At the optB88-vdW//rev-vdW-DF2 level, adsorbed NH3 on the Al/Ru-terminated (110) surface of RuAl (in-plane cell area 1.01 nm²) (remark: not checked against measurements; at best metastable in rev-vdW-DF2) shows a ΔE_ads per adsorbate (mean, 6.9 nm^-2, negative = exothermic) of -0.61 eV. According to LAK on r2SCAN geometries, an O atom (bonded to 2 In and 1 Ga at 1.82 to 2.21 Å) in non-crystalline In-Ga oxide of metal composition In:Ga = 1:2 (quenched structure 8, no defects) (remark: such values missed their lab check; a learned potential made the glass) has a ¹⁷O quadrupole coupling constant (C_Q) of 4.94 MHz. At the r2SCAN+rVV10 level, polar orthorhombic ZrO2 (space group 29) with cation-site Sc at 12.5% and compensating O vacancies on 3.12% of the O sublattice (film orientation (001), biaxial strain -2%, alloy model: one Zr28Sc4O62 SQS, domain state: single, tensor axes: 1 = long axis, 3 = P direction from the fluorite reference) (remark: not checked against measurements; the polar phase is strongly distorted) shows an e33 of 2.06 C/m2, an e31 of 4.15 C/m2, an e32 of -2.46 C/m2, an e15 of 0.52 C/m2 and an e24 of 1.26 C/m2. At the RPBE//r2SCAN+rVV10 level, the etch step F2(g) → F (on a further Si) + F (on the site's own Sn and its neighbour Si), with the surface's Sn-Si parted (the first reaction of F2 near the Sn-Si back bond of (*Si)2(*SiF)SnF; Sn in place of the reacting Si atom) on Si(100)-(2×1), with one F on each dimer atom (1.18 nm² cell) (remark: not checked against measurements) shows a reactant adsorption energy (negative if bound) of 0.24 eV and a ΔE (separated reactants → product) of -5.82 eV. According to RPBE, Ru at the Σ11 (113)[1-10] STGB in bcc Mo (area per solute atom of 0.99 nm²) (remark: only its sign in r2SCAN was checked against measurements) has a free-surface minus interface segregation energy per solute atom (Rice-Wang, negative = embrittling), with the most stable site on either fracture surface of 0.03 eV. At the hybrid DFT (HSE06) level, a Si vacancy with added 2 H near the interface of Si2N2O on Si(001) (3.5 Å into the Si from interface 1) (remark: one site in one model; a broken-symmetry spin state; this method missed its lab check) shows an isotropic 29Si hyperfine splitting constant of the atom bearing the most spin density, in the +1 charge state of -250.6 MHz. At the LAK ΔSCF on r2SCAN geometries level, an O atom (of a hydroxyl; neighbours In at 2.10 Å (which has 5 O), In at 2.20 Å (6 O); H at 1.008 Å; 1.01 Å from the defect) at interstitial H (charge +1; as a hydroxyl; nearest metals Zn at 2.5 Å, In at 2.6 Å, In at 2.7 Å, Zn at 2.9 Å and In at 3.1 Å) in amorphous In-Ga-Zn oxide (In:Ga:Zn = 2:1:2) (remark: a learned potential made the glass; without the cell's charged background, about 0.2 eV higher per unit of positive charge) shows a ΔBE(O 1s) relative to the O mean in the defect-free film of 1.13 eV. At the DFT-PBEsol level, held-flat layered hexagonal AlN with As on the anion site at 2.08% occupancy (Al48N47As supercell, zero stress) (remark: not checked against measurements) shows a relative energy with respect to the wurtzite phase of 215.4 meV per formula unit. At the hybrid DFT (HSE06) level, a •N≡Ga3 dangling bond with an added F, near the interface of Al2O3 on GaN(0001) (N-face GaN(000-1)/Al2O3, interface no. 2, 1.3 Å on the GaN side) (remark: one site in one model; a lower structure may be missing; the passivant doesn't stay bonded at the defect; the defect moves or rebonds away from this site; this method missed its lab check) shows a 0/-1 CTL relative to the GaN VBM of 1.29 eV. At the ωB97M-V/SMD//B3LYP-D4 level, the aqueous cleavage of the Si-N bond of SiF3-N(CH3)SiH3 (a cluster model of SiCN) by water (helped by H3PO4) (3 further explicit waters, etchant at 1 mol/L, an alternative to the lowest path found, associative path) (remark: this method missed its lab check; rough, as a constrained structure stands in for a saddle; ωB97M-V's Si-N barriers are far below those from measured etch rates) shows a free energy of activation ΔG_act (25 °C, max. rise from reactants or any prior minimum) of 55.0 kJ mol⁻¹. At the B3LYP-D4/C-PCM level, the second intermediate in the aqueous cleavage of the Si-N bond of Si(NH2)2(OH)-N(SiH3)2 (a cluster model of silicon nitride) by F⁻ with NH4⁺ (3 further explicit waters, etchant at 1 mol/L, its parts already together, associative path; at this point: adduct) shows a d(Si–N) for the bond to the leaving group of 1.750 Å, a Si–F distance to the incoming group of 1.653 Å and an angle between the newly formed bond and the leaving-group bond of 112 °. At the optB86b-vdW on r2SCAN geometries level, dissolved Os in Ti in P63/mmc (remark: the same calculation in r2SCAN missed its lab check on differences between solutes; this route is in doubt) shows an equilibrium activation enthalpy of vacancy-assisted diffusion, with its most stable site as the zero of energy of 2.77 eV. At the r2SCAN+rVV10 level, the reaction N-H* + ZrCp(NMe2)3 → N-Zr(C5H5)(NMe2)2* + HNMe2 (first ligand exchange) on α-cristobalite SiO2(101) with 4.9 NH2 per nm² (1.63 nm² cell) (remark: the surface is metastable, as it has a lower form) shows a TS bond length of the new H-N bond of 1.36 Å, a TS bond length of the new Zr-N bond of 2.50 Å, a saddle-point distance R(N···H) of the bond broken in the reaction of 1.24 Å, a saddle-point distance R(Zr···N) of the bond broken in the reaction of 2.30 Å and a lower bound on the magnitude of the TS imaginary frequency of 1053 cm^-1. At the rev-vdW-DF2//r2SCAN+rVV10 level, the reaction HI(g) → I(surface) + 1/2 H2(g) on I adsorbed on clean TiN(100), coverage 1.4 nm⁻² (surface area of 0.71 nm² per cell) (remark: not checked against measurements) shows an average reaction energy from zero to this coverage of -1.79 eV. According to rev-vdW-DF2//r2SCAN+rVV10, the ligand transfer F* + Sn(acac)2 → acac* + SnF(acac), which hands acac to a top Sc atom (originally bonded to 5 F) on ScF3(100) at its fivefold site (1.62 nm² cell) (remark: r2SCAN+rVV10 missed its lab check on barriers; a higher saddle may lie on the way; a lower path may exist; the saddle covers only a later part of the step) has an E_a from the initial state of the path of 0.27 eV and a saddle-point energy relative to the separated reactants of -1.17 eV. At the DD-r2SCAN level, the S-F pair (S_O–F_O) in monoclinic hafnia in P2_1/c (energetically preferred configuration in each charge state) (remark: not checked against measurements) shows a trace of the relaxation volume tensor for q = +1, E_F at the VBM of 2.3 Å^3, a relaxation volume of the defect with charge +1, electron chemical potential at the CBM of 3.5 Å^3, a strain derivative of the defect formation energy, dE_f/dε, for biaxial tension in the (001) plane, q = +1, E_F at the VBM of -270 meV/% and a ∂E_form/∂ε for [100] uniaxial loading with free lateral relaxation, tensile strain positive, charge +1, Fermi energy at the VBM of 17 meV/%.